Q: What does r2SCAN+rVV10 give for Y3AgAu2Mg3 (Amm2) (remark: doubtful: it includes the strain energy of another functional's geometry)?
A: The mixing energy relative to YAgMg and YAuMg in the P-62m structure is -0.696 meV/atom.